β1-Cu₃Al in #225, Ir substituting for Al (IrAl), 1 in 8
functional: PBEsol
density of states within about 0.4 eV of the Fermi level: 0.288 states/eV per atom

(110) cubic YAuAgAl surface in #216, 4.8 Å film
functional: PBEsol
remark: doubtful
density of states within about 0.2 eV of the Fermi level: 0.419 states/eV per atom

orthorhombic Sc₆InGa₅ in #71, neutral Sc on the Ga site (ScGa) (site 2 of 3), 24-atom cell
functional: r2SCAN
density of states within about 0.4 eV of the Fermi level: 0.701 states/eV per atom

CaRhGe2 in C2/m, Ru substituting for Rh, 1 in 8
functional: r2SCAN
substitution energy: 1.0 eV

monoclinic ordered Hf₀.₂₅Zr₀.₅Ti₀.₂₅SO in #5
functional: r2SCAN
remark: doubtful
mean electron mass: 0.65 electron masses

Ni8Sn2Sb in Immm
functional: PET-OMat-S (machine-learned potential)
shear modulus (Hill average): 50.09 GPa
Young's modulus (Hill average): 135.2 GPa
Poisson's ratio (Hill average): 0.350
longitudinal speed of sound in a polycrystal: 4.881 km/s
transverse speed of sound in a polycrystal: 2.346 km/s
elastic Debye temperature: 327.8 K

triclinic CuHg₂BSe₂S₂ in #1
functional: PET-MAD-S 1.6+D3(BJ) (machine-learned potential)
energy of mixing from CuHg2BS4 and CuHg2BSe4 in the I-4 structure: 2.220 meV/atom

(101) tetragonal Ti₃ZnAl₂ surface in #123, 10.8 Å film
functional: r2SCAN
mean distance to the nearest neighbour: 2.738 Å
distance between the film's outermost nuclei: 9.795 Å
shortest distance between two atoms: 2.630 Å

MnAl in P4/mmm, (101) surface, 12.8 Å film
functional: HISS
density of states within about 0.2 eV of the Fermi level: 0.292 states/eV per atom
spin polarisation near the Fermi level: -13.49 %
largest spin moment on one atom: 4.045 μB

cubic MnZnFe₄O₈ in #216, neutral F at an interstitial site (Fᵢ), 28-atom cell
functional: optPBE-vdW
density of states within about 0.4 eV of the Fermi level: 0.638 states/eV per atom
spin polarisation near the Fermi level: -79.61 %
net spin moment of the cell: 17 μB
largest spin moment on one atom: 4.017 μB

orthorhombic BaSnO₂ in #59
functional: LDA
remark: doubtful
mean electron mass: 1.01 electron masses

cubic Fe₆NiGaN₂ in #225, neutral Ni on the Ga site (NiGa), 40-atom cell
functional: SOGGA
density of states within about 0.4 eV of the Fermi level: 1.099 states/eV per atom